DFT results

Crystal, Space group, Method, Heat of formation [eV atom⁻¹], measured
GaSb, P4/nmm, LDA, 0.18, GaSb (F-43m): formation enthalpy = -41.8 kJ/mol (298 K)
B2NSb, "P3m1, trigonal", revTPSS, 0.80, -